{"formula": "FeNaAs2O7", "sg": "P-1, No. 2", "xc": "r2SCAN+U", "net magnetic moment μ [μB per atom]": 0.00}
{"formula": "CaBe2Ge2-type Ni2PrAs2", "xc": "r²SCAN", "remark": "4f moments left out", "net magnetic moment μ [μB per atom]": 0.00}
{"formula": "In3Y2LaO9", "sg": "P6_3cm, No. 185", "xc": "HSE06", "net magnetic moment μ [μB per atom]": 0.00}
{"formula": "Y3O4F", "sg": "R-3m, No. 166", "xc": "r²SCAN", "net magnetic moment μ [μB per atom]": 0.00}
{"formula": "Au3K2Te3", "sg": "Fdd2, No. 43", "xc": "r²SCAN", "net magnetic moment μ [μB per atom]": 0.00}
{"formula": "NiGeO6H6", "sg": "P2_1, No. 4", "xc": "r2SCANh", "remark": "the magnetic order is undecided", "net magnetic moment μ [μB per atom]": 0.00}
{"formula": "Pt2Te", "sg": "P6_3/mmc, No. 194", "xc": "r²SCAN", "net magnetic moment μ [μB per atom]": 0.00}
{"formula": "LaSbSiO6", "sg": "P312", "xc": "r²SCAN", "net magnetic moment μ [μB per atom]": 0.00}
{"formula": "Zr5ThC5N", "sg": "P2_1/m, No. 11", "xc": "r²SCAN", "net magnetic moment μ [μB per atom]": 0.00}
{"formula": "Pd2Ag2O7", "sg": "Pmmm, No. 47", "xc": "r²SCAN", "net magnetic moment μ [μB per atom]": 0.06}
{"formula": "GeF2", "sg": "P2_12_12_1, No. 19", "xc": "r²SCAN", "net magnetic moment μ [μB per atom]": 0.00}
{"formula": "HfZr3O8", "sg": "P1", "xc": "r²SCAN", "net magnetic moment μ [μB per atom]": 0.00}